DFT results

Calculations on Mn3HfP2 in C2/m with r2SCAN meta-GGA yield a minimum Mn–P interatomic distance of 2.21 Å and a minimum Hf–P interatomic distance of 2.71 Å.
Calculations on CeCa2KBr8 in P2/m with r²SCAN+U yield a minimum Ca–Br interatomic distance of 2.86 Å, a minimum Ce–Br interatomic distance of 2.90 Å and a minimum K–Br interatomic distance of 3.15 Å.